Q: What does DFT (PBEsol) give for a Bi-on-Hf substitution (Bi_Hf) (site 1 of 2) in orthorhombic Hf₃SnO₈ [Immm] (sublattice concentration 1/6)?
A: The substitution energy is 8.3 eV.

Task: estimate the DFT (PBE) result for a Ga-on-Sn substitution (Ga_Sn) in tetragonal Sr₂HfSnO₆ [I4/m] (sublattice concentration 1/4).
Answer: substitution energy 1.6 eV

Q: What does DFT (PBEsol) give for a Bi-on-Ge substitution (Bi_Ge) in hexagonal Ge₃Si₃N₈ [P-6] (sublattice concentration 1/6)?
A: The substitution energy is 5.1 eV.

Q: What does PBE+D3(BJ) give for a P-on-Se substitution (P_Se) in 1T-PtSe₂ [P-3m1] (sublattice concentration 1/18)?
A: The substitution energy is 0.2 eV.

Task: estimate the DFT (PBE) result for a Cl-on-S substitution (Cl_S) (next to 2 Zn) in orthorhombic MgCd₂ZnS₂O₂ [Amm2] (sublattice concentration 1/8).
Answer: substitution energy 0.2 eV

Task: estimate the MACE-MPA-0 (machine-learned potential) result for a Cl-on-Se substitution (Cl_Se) (next to 1 Mo and 2 Ta) in a sheet of TaMoSe₄ (sublattice concentration 1/24).
Answer: substitution energy -0.4 eV

Q: What does r2SCAN meta-GGA give for a Zr-on-Ti substitution (Zr_Ti) (next to 6 N) in trigonal Ti₃CN₂ [P-3m1] (sublattice concentration 1/12)?
A: The substitution energy is 0.3 eV.

Q: What does SevenNet-l3i5 (machine-learned potential) give for a Ga-on-Si substitution (Ga_Si) (site 2 of 2) in monoclinic GeSi₃O₈ [C2] (sublattice concentration 1/6)?
A: The substitution energy is 5.4 eV.

Task: estimate the PET-OMAD-S (machine-learned potential) result for Sn substituting for Al in GaAlAs2 [P3m1] (under -0.8% of biaxial strain in the (0001) plane, 1 in 9).
Answer: substitution energy 0.9 eV

Q: What does PBE+D3(BJ) give for an As-on-Se substitution (As_Se) (site 2 of 5) in trigonal Mo₄Se₅Te₃ [P3m1] (sublattice concentration 1/15)?
A: The substitution energy is 1.2 eV.

Q: What does r2SCAN+rVV10 give for an In-on-W substitution (In_W) in trigonal WMoS₃Te [P3m1] (sublattice concentration 1/4) (remark: doubtful: it includes the strain energy of another functional's geometry)?
A: The substitution energy is 4.2 eV.

Task: estimate the DFT (PBEsol) result for a W-on-Hf substitution (W_Hf) (next to 2 C and 4 N) in tetragonal Hf₃C₂N [I4/mmm] (sublattice concentration 1/15).
Answer: substitution energy 3.3 eV